Computed values

Q: What does r2SCAN+rVV10 give for rock-salt GaN co-doped with 25 at.% Mg and 25 at.% Hf (cation basis) (stress-free, one quasi-random Ga24Mg12Hf12N48 cell)?
A: The average Bader charge of Ga is 1.70 e, the average Bader charge of Hf is 2.42 e, the average Bader charge of Mg is 1.72 e and the average Bader charge of N is -1.88 e.

Task: estimate the r2SCAN+rVV10 result for rock-salt GaN co-doped with 12.5 at.% Ca and 12.5 at.% Zr (cation basis) (stress-free, one quasi-random Ga36Ca6Zr6N48 cell).
Answer: average Bader charge of Ga 1.64 e, average Bader charge of Zr 2.36 e, average Bader charge of Ca 1.47 e and average Bader charge of N -1.71 e

Task: estimate the r2SCAN+rVV10 result for ZrO2:Ga (6.25 cat%) in the monoclinic P21/c phase with compensating V_O on 1.56% of sites (clamped to the polar phase's (001) plane at +3% biaxial strain, in its own lowest orientation, one quasi-random Zr30Ga2O63 cell).
Answer: average Bader charge of Ga 1.99 e, average Bader charge of Zr 2.68 e and average Bader charge of O -1.34 e

Task: estimate the r2SCAN+rVV10 result for Ga0.75Sc0.25N:La (12.5 cat%), layered hexagonal structure with the layers fixed flat (stress-free, one quasi-random Ga30Sc12La6N48 cell).
Answer: average Bader charge of Ga 1.62 e, average Bader charge of La 1.82 e, average Bader charge of Sc 1.90 e and average Bader charge of N -1.72 e

Q: What does r2SCAN+rVV10 give for rock salt GaN with Li on 12.5% of the cation sites and Nb on 12.5% of the cation sites (stress-free, one quasi-random Ga36Li6Nb6N48 cell)?
A: The average Bader charge of Ga is 1.74 e, the average Bader charge of Nb is 2.46 e, the average Bader charge of Li is 0.89 e and the average Bader charge of N is -1.72 e.

Q: What does r2SCAN+rVV10 give for wz-GaN:Ca,Sn with 16.7% Ca and 16.7% Sn as percentages of all cation sites (stress-free, one quasi-random Ga32Ca8Sn8N48 cell)?
A: The average Bader charge of Ga is 1.64 e, the average Bader charge of Ca is 1.45 e, the average Bader charge of Sn is 2.00 e and the average Bader charge of N is -1.67 e.

Q: What does r2SCAN+rVV10 give for m-phase Hf0.5Zr0.5O2 (P21/c) containing gallium at 12.5% and niobium at 12.5% of all cations (stress-free, one quasi-random Hf12Zr12Ga4Nb4O64 cell)?
A: The average Bader charge of Ga is 2.02 e, the average Bader charge of Hf is 2.72 e, the average Bader charge of Zr is 2.68 e, the average Bader charge of Nb is 2.87 e and the average Bader charge of O is -1.32 e.

Q: What does r2SCAN+rVV10 give for layered hexagonal (held flat) GaN with Mg on 4.17% of the cation sites and O on 4.17% of the anion sites (stress-free, one quasi-random Ga46Mg2N46O2 cell)?
A: The average Bader charge of Ga is 1.71 e, the average Bader charge of Mg is 1.72 e, the average Bader charge of N is -1.72 e and the average Bader charge of O is -1.44 e.